First-principles data

r²SCAN run on NaTi2V3O8 [Cm] finished: magnetic moment = 0.14 μB per atom
LDA run on CrPO2S2 [Cmmm] finished: magnetic moment = 0.52 μB per atom
r²SCAN run on Ba3Cr2TeO9 [P63mc] finished: magnetic moment = 0.00 μB per atom
rev-vdW-DF2 run on Fe3CoTe4 [P-4m2] finished: magnetic moment = 0.59 μB per atom
PBE+U run on BaAgFeF6 [P-31c] finished: magnetic moment = 0.56 μB per atom
RPBE run on MnFePt2Ni4 [C2/m], ε_[001] = +2.25%, uniaxial finished: magnetic moment = 1.23 μB per atom
GGA-PBEsol run on ordered MnTe0.5Se0.5 [P-6m2], at 3 gigapascals finished: magnetic moment = 2.08 μB per atom
PBE+U run on Zn4InMnO7 [P63/mmc] finished: magnetic moment = 0.31 μB per atom
vdW-DF2 run on MnFePt3Ni3 [P-4m2], lattice fixed to that of MnFeCo3Ni3 finished: magnetic moment = 1.17 μB per atom
r²SCAN run on ScMn6Sn6 [P6/mmm], spins antiparallel between neighbouring (10-11) planes finished: magnetic moment = 0.00 μB per atom
r²SCAN run on FeHfF7 [P21/m] finished: magnetic moment = 0.00 μB per atom
r²SCAN run on Cs6TiVO7 [Pc] finished: magnetic moment = 0.07 μB per atom
GGA-PBE run on Co2Pd3GeSb [Fd-3m] finished: magnetic moment = 0.00 μB per atom
PBEsol+U run on KCoO2 [I-4], biaxially strained by +1.5% in the (001) plane finished: magnetic moment = 0.00 μB per atom
PBE+U run on LaMn2O4 [C2/c] finished: magnetic moment = 0.00 μB per atom
r2SCAN+rVV10 run on MoSn2Se6 [C2/m], lattice fixed to that of MoSn2S6 finished: magnetic moment = 0.13 μB per atom
GGA-PBEsol run on AlMn [P4/mmm] (remark: not the ground state) finished: magnetic moment = 0.00 μB per atom
MS2 run on rutile-type nickel fluoride finished: magnetic moment = 0.00 μB per atom
revTPSS run on corundum V2O3 [R-3c] finished: magnetic moment = 0.45 μB per atom
GGA-PBE run on CrFe2Al3 [R32] finished: magnetic moment = 0.00 μB per atom
GGA-PBEsol run on hexagonal close-packed nickel, ε_[1-100] = +1.6%, uniaxial finished: magnetic moment = 0.64 μB per atom; vs experiment: unstrained Ni (fcc, Fm-3m): saturation moment per atom 0.6 μB
r²SCAN run on Rb2Bi2Fe2O7 [P-3m1] finished: magnetic moment = 0.00 μB per atom
GGA-PBE run on westerveldite (iron arsenide), biaxially strained by -2.4% in the (010) plane finished: magnetic moment = 0.00 μB per atom
GGA-PBEsol run on FeNi2Pt [Pmmm] finished: magnetic moment = 1.07 μB per atom
LDA (VWN) run on NiAs-type CrTe [P63/mmc], +3.6% shear strain between [1-100] and [0001] finished: magnetic moment = 1.86 μB per atom; vs experiment: unstrained CrTe (B8_1 (NiAs type), P63/mmc): saturation moment per atom 1.23 μB (given as 2S)
PBE+U run on Ag2MnNiO4 [C2/c] finished: magnetic moment = 0.31 μB per atom
PBE+rVV10L run on Hf2CrN3 [P-3m1], +1.5% biaxial strain in the (0001) plane finished: magnetic moment = 0.29 μB per atom
PW91 run on EuCdZnP2 [P3m1] finished: magnetic moment = 1.40 μB per atom
GGA-PBEsol run on Rb2MnTe2 [Ibam], +4.5% shear deformation between [001] and [100] finished: magnetic moment = 1.00 μB per atom
LDA run on HgMnTe2 [P-4m2], +1.5% biaxial strain in (001), no Poisson relaxation finished: magnetic moment = 0.00 μB per atom
r²SCAN run on LiCuFeF6 [P42nm] finished: magnetic moment = 0.44 μB per atom
GGA-PBE run on SrCaTiFeO6 [F-43m], lattice fixed to that of SrCaZrFeO6 (remark: doubtful) finished: magnetic moment = 0.32 μB per atom